When a single Cu adatom on Ta(110) with Ru in a quarter of its top layer is calculated with PBEsol (remark: not checked against measurements; the added element's arrangement is assumed), the lowest-barrier direction's hop activation energy is 0.507 eV.

When the Ru monomer on Mo(110) with a quarter of the first-layer atoms replaced by Mn is calculated with r2SCAN+rVV10 (remark: not checked against measurements; the added element's arrangement is assumed), the lowest-barrier direction's hop activation energy is 0.868 eV.

We ran PBEsol on a single Mo adatom on bare Si(100), with buckled dimers (p(2×2)) (remark: the same calculation in r2SCAN+rVV10 missed its lab check on barriers; it lies within the top layers, so is no ordinary adatom; probably depends on the cell's size; assumes that the spin changes freely along the path) and found that its lowest-barrier direction's hop activation energy is 2.307 eV.

When a single Sb atom adsorbed on Cu(111) is calculated with r2SCAN+rVV10 (remark: this method missed its lab check on barriers), the lowest-barrier direction's hop activation energy is 0.035 eV.

We ran rev-vdW-DF2 on one Co adatom on a bare (001)-oriented surface of the tetragonal W2N polymorph with the β-Mo2N crystal structure (remark: the same calculation in r2SCAN+rVV10 missed its lab check on barriers; the adatom is metastable, as it's lower once it enters or rearranges the surface; the surface is metastable, as it has a lower form) and found that its lowest-barrier direction's hop activation energy is 1.071 eV.

When a single F adatom on Ag(111) is calculated with PBEsol (remark: the same calculation in r2SCAN+rVV10 missed its lab check on barriers), the lowest-barrier direction's hop activation energy is 0.115 eV.

When a single Cu adatom on monolayer h-BN is calculated with rev-vdW-DF2 (remark: the same calculation in r2SCAN+rVV10 missed its lab check on barriers), the lowest-barrier direction's hop activation energy is 0.093 eV.

We ran RPBE on a single W adatom on one layer of pseudomorphic Rh on Ru(0001) (remark: not checked against measurements; the added element's arrangement is assumed) and found that its lowest-barrier direction's hop activation energy is 0.543 eV.

When one Mo adatom on strained Ir(111) (εxx = εyy = +1.5%) is calculated with RPBE (remark: not checked against measurements), the lowest-barrier direction's hop activation energy is 0.584 eV.

When a single Ru adatom on uncoated GaAs(110) is calculated with PBEsol (remark: the same calculation in r2SCAN+rVV10 missed its lab check on barriers; it lies within the top layers, so is no ordinary adatom; functionals disagree on its spin), the lowest-barrier direction's hop activation energy is 1.344 eV and the hopping diffusion barrier along the second easiest direction is 2.432 eV.

When the Mo monomer on Co(0001) with a quarter of the first-layer atoms replaced by Ru is calculated with RPBE (remark: not checked against measurements; the added element's arrangement is assumed), the lowest-barrier direction's hop activation energy is 0.344 eV.

We ran r2SCAN+rVV10 on a single Cr adatom on one-layer MoS2 (remark: this method missed its lab check on barriers) and found that its lowest-barrier direction's hop activation energy is 0.259 eV.

When a single Ag adatom on monolayer WSe2 is calculated with rev-vdW-DF2 (remark: the same calculation in r2SCAN+rVV10 missed its lab check on barriers), the lowest-barrier direction's hop activation energy is 0.058 eV.

We ran PBEsol on a single F atom adsorbed on W(110) (remark: the same calculation in r2SCAN+rVV10 missed its lab check on barriers) and found that its lowest-barrier direction's hop activation energy is 0.055 eV and its hopping diffusion barrier along the second easiest direction is 0.153 eV.

When a single adsorbed Rh atom on Rh(111) surface-alloyed with Sn to 25% of the top layer is calculated with PBEsol (remark: not checked against measurements; the added element's arrangement is assumed), the lowest-barrier direction's hop activation energy is 0.321 eV.

We ran rev-vdW-DF2 on a single Sb adatom on uncoated TiN(100) (remark: the same calculation in r2SCAN+rVV10 missed its lab check on barriers; the program warned about an electronic state) and found that its lowest-barrier direction's hop activation energy is 0.884 eV.

We ran r2SCAN+rVV10 on an Zn adatom on Zn(0001) (remark: this method missed its lab check on barriers) and found that its lowest-barrier direction's hop activation energy is 0.009 eV.

When a single Si atom adsorbed on Al(111) is calculated with r2SCAN+rVV10 (remark: this method missed its lab check on barriers), the lowest-barrier direction's hop activation energy is 0.041 eV.

When a single Rh atom adsorbed on Ti(0001) is calculated with PBEsol (remark: the same calculation in r2SCAN+rVV10 missed its lab check on barriers; the program warned about an electronic state), the lowest-barrier direction's hop activation energy is 0.313 eV.